Calculations on the 119Sn Mössbauer spectrum of MnTl2SnPo4 [I-42m] with r2SCAN+rVV10 yield an isomer shift against CaSnO3 or SnO2 (Sn) of 2.06 mm/s, a quadrupole splitting (Sn) of -0.10 mm/s, a field gradient Vzz (Sn) of 1.22 ×10²¹ V/m² and a field gradient's asymmetry (Sn) of 0.00. With r2SCAN, we obtain for rhombohedral Rb2YZn3F12 [R-3m] a mean Bader charge (Rb) of 0.94 e, a mean Bader charge (Y) of 2.39 e, a mean Bader charge (Zn) of 1.63 e and a mean Bader charge (F) of -0.76 e. With r2SCAN, we obtain for cubic Sr4MgNb3O12 [Im-3m] a mean Bader basin volume (Sr) of 16.5 Å³, a mean Bader basin volume (Mg) of 4.5 Å³, a mean Bader basin volume (Nb) of 8.9 Å³ and a mean Bader basin volume (O) of 13.5 Å³. Calculations on rhombohedral BaPd12Si6 [R-3m] with r2SCAN yield an absorption of a small sphere in water (400 to 700 nm) of 21 μm²/μm³ and an absorption of a small sphere in water (700 to 1350 nm) of 6.8 μm²/μm³. Calculations on SrVNiAs2 [I-4m2] with r2SCAN yield a log moment slope with log volume of 1.29 and a hydrostatic bulk modulus of 68.9 GPa. With r2SCAN, we obtain for trigonal Mg6Pd2Cu [P-3m1] a field gradient Vzz (Pd) of -1.53 ×10²¹ V/m², a field gradient's asymmetry (Pd) of 0.00, a quadrupole coupling size (Pd) of 24.4 MHz, a highest NQR line (Pd) of 7.32 MHz, a field gradient Vzz (Cu) of 0.84 ×10²¹ V/m² and a field gradient's asymmetry (Cu) of 0.00. Calculations on triclinic HgIn6Te4 [P-1] with r2SCAN+rVV10 yield a band centre from the Fermi level (filled shells, Te 5s) of -11.42 eV, an electrons per atom (filled shells, Te 5p) of 4.3 and a band centre from the Fermi level (filled shells, Te 5p) of -3.05 eV. With HSE06, we obtain for monoclinic PbFe2(AsO4)2(OH)2 [C2/m] a theoretical band gap of 3.2 eV. With r2SCAN+U, we obtain for monoclinic RbPu(AsO4)2 [C2/m] an energy above hull of 62 meV/atom and a density of 4.63 g/cm³. Calculations on ReBe22 [Fd-3m] with r2SCAN yield a unscreened plasma energy of free electrons of 3.78 eV, a sunlight absorbed by an opaque piece of 43 %, a daylight through a 10 nm film of 21 % and a mean interband ε2 from 800 to 2500 nm of 32. Calculations on Ag5ScSe4 [C2/m] with r2SCAN yield an electrons per atom (filled shells, Ag 4d) of 9.8, a band centre from the Fermi level (filled shells, Ag 4d) of -4.07 eV, an electrons per atom (filled shells, Sc 3d) of 1.6, an electrons per atom (filled shells, Se 4p) of 4.9 and a band centre from the Fermi level (filled shells, Se 4p) of -3.04 eV. Calculations on tetragonal Ba3PbCl4F4 [P4mm] with r2SCAN yield an electron density of states mass of 0.99 m_e, an effective density of conduction states at 300 K of 2.5e+19 per cm³, a distance to the next conduction band of 0.84 eV, a hole mass of 3.8 m_e, a hole density of states mass of 5.4 m_e and an effective density of valence states at 300 K of 3.1e+20 per cm³. Calculations on Zn2Mn9O13 [P-1] with r2SCAN+U yield a formation energy of -1.9 eV/atom. Calculations on C6H8CuN10O2 [P21/c] with HSE06 yield a theoretical least direct gap of 4.12 eV. Calculations on orthorhombic Li5SbSe4 [Immm] with HSE06 yield a theoretical least direct gap of 1.90 eV, a theoretical band gap with spin-orbit coupling of 1.45 eV and a theoretical least direct gap with spin-orbit coupling of 1.84 eV. Calculations on monoclinic Ag2CuPt2O6 [C2/m] with r2SCAN+U yield a mean spins with what they induce (Cu) of 1 μB.